r²SCAN run on niobium monoxide [Pm-3m], crystal structure from r2SCAN finished: ballistic conductance per area (across the (001) plane) = 0.685 ×10¹⁵ S/m², ballistic conductance per area (across the (110) plane) = 0.667 ×10¹⁵ S/m², ballistic conductance per area (across the (111) plane) = 0.650 ×10¹⁵ S/m²
r²SCAN+SOC run on LuPdIn [P-62m], crystal structure from r2SCAN finished: ballistic conductance per area (across the (0001) plane) = 0.617 ×10¹⁵ S/m², ballistic conductance per area (across the (10-10) plane) = 0.335 ×10¹⁵ S/m², ballistic conductance per area (across the (11-20) plane) = 0.342 ×10¹⁵ S/m², ballistic conductance per area (across the (10-11) plane) = 0.602 ×10¹⁵ S/m²
LAK run on YNi4Si [Cmmm], with lattice parameters ordered a < b (remark: not checked against measurements) finished: ballistic conductance per area (across the (001) plane) = 0.670 ×10¹⁵ S/m², ballistic conductance per area (across the (100) plane) = 0.573 ×10¹⁵ S/m², ballistic conductance per area (across the (010) plane) = 0.725 ×10¹⁵ S/m², ballistic conductance per area (across the (110) plane) = 0.605 ×10¹⁵ S/m², ballistic conductance per area (across the (101) plane) = 0.635 ×10¹⁵ S/m², ballistic conductance per area (across the (011) plane) = 0.710 ×10¹⁵ S/m²
r²SCAN run on SrNiGe2 [Cmcm], after r2SCAN structural relaxation, unit cell with c < a < b finished: ballistic conductance per area (across the (001) plane) = 0.679 ×10¹⁵ S/m², ballistic conductance per area (across the (100) plane) = 0.549 ×10¹⁵ S/m², ballistic conductance per area (across the (010) plane) = 0.373 ×10¹⁵ S/m², ballistic conductance per area (across the (110) plane) = 0.545 ×10¹⁵ S/m², ballistic conductance per area (across the (101) plane) = 0.609 ×10¹⁵ S/m², ballistic conductance per area (across the (011) plane) = 0.667 ×10¹⁵ S/m²
LAK run on Y2Au2Sn [P4_2/mnm], crystal structure from r2SCAN finished: ballistic conductance per area (across the (001) plane) = 0.373 ×10¹⁵ S/m², ballistic conductance per area (across the (100) plane) = 0.195 ×10¹⁵ S/m², ballistic conductance per area (across the (110) plane) = 0.197 ×10¹⁵ S/m², ballistic conductance per area (across the (101) plane) = 0.324 ×10¹⁵ S/m², ballistic conductance per area (across the (111) plane) = 0.299 ×10¹⁵ S/m²
HSE06 run on scandium monogermanide [Cmcm], after r2SCAN structural relaxation, unit cell with c < a < b finished: ballistic conductance per area (across the (111) plane) = 0.562 ×10¹⁵ S/m²
PBEsol run on NbRh [Pmma], r2SCAN-relaxed structure, b < c < a finished: ballistic conductance per area (across the (111) plane) = 1.04 ×10¹⁵ S/m²
LAK run on Ba2Pd5Ge4 [Cmce], after r2SCAN structural relaxation, unit cell with c < a < b finished: ballistic conductance per area (across the (001) plane) = 0.313 ×10¹⁵ S/m², ballistic conductance per area (across the (100) plane) = 0.249 ×10¹⁵ S/m², ballistic conductance per area (across the (010) plane) = 0.202 ×10¹⁵ S/m², ballistic conductance per area (across the (110) plane) = 0.234 ×10¹⁵ S/m², ballistic conductance per area (across the (101) plane) = 0.307 ×10¹⁵ S/m², ballistic conductance per area (across the (011) plane) = 0.296 ×10¹⁵ S/m²
r²SCAN+SOC run on Pt5SiSb [P4/mmm], crystal structure from r2SCAN finished: ballistic conductance per area (across the (001) plane) = 0.535 ×10¹⁵ S/m², ballistic conductance per area (across the (100) plane) = 0.341 ×10¹⁵ S/m², ballistic conductance per area (across the (110) plane) = 0.380 ×10¹⁵ S/m², ballistic conductance per area (across the (101) plane) = 0.424 ×10¹⁵ S/m², ballistic conductance per area (across the (111) plane) = 0.409 ×10¹⁵ S/m²
LAK run on β-thallium metal, crystal structure from r2SCAN (remark: the lattice has imaginary phonons at 295 K in one or more functionals) finished: ballistic conductance per area (across the (001) plane) = 0.735 ×10¹⁵ S/m², ballistic conductance per area (across the (110) plane) = 0.782 ×10¹⁵ S/m², ballistic conductance per area (across the (111) plane) = 0.743 ×10¹⁵ S/m²
PBEsol run on Ni2GeP [Pbcm], r²SCAN geometry, cell setting with c < b < a finished: ballistic conductance per area (across the (001) plane) = 0.811 ×10¹⁵ S/m², ballistic conductance per area (across the (100) plane) = 0.659 ×10¹⁵ S/m², ballistic conductance per area (across the (010) plane) = 0.816 ×10¹⁵ S/m², ballistic conductance per area (across the (110) plane) = 0.760 ×10¹⁵ S/m², ballistic conductance per area (across the (101) plane) = 0.728 ×10¹⁵ S/m², ballistic conductance per area (across the (011) plane) = 0.755 ×10¹⁵ S/m²
LAK run on CaRh6As4 [P-6m2], crystal structure from r2SCAN finished: ballistic conductance per area (across the (0001) plane) = 0.411 ×10¹⁵ S/m², ballistic conductance per area (across the (10-10) plane) = 0.384 ×10¹⁵ S/m², ballistic conductance per area (across the (11-20) plane) = 0.393 ×10¹⁵ S/m², ballistic conductance per area (across the (10-11) plane) = 0.394 ×10¹⁵ S/m²